Simulation summary

Compound & Case & Theory & Remark & Contrib. of named motion to band [%] \\
\hline
a-SiO$_{2}$ (4.1 OH/nm²) & band of the bend of OH bonded to Hf and Si (mixed with the Si-O stretch of O bonded to Hf and Si; one mode per cell) at the reacting site after the step O-H* + O-Hf(OH)3* → (O)2Hf(OH)2* + H2O (earlier: HfCl4 binds at O-H and loses Cl as HCl, then H2O replaces the grafted group's Cl with OH, releasing HCl (three times)), cell area 1.5 nm² & r²SCAN+rVV10 & one small patch, and a learned potential made the glass; the product may have lower forms & 51 \\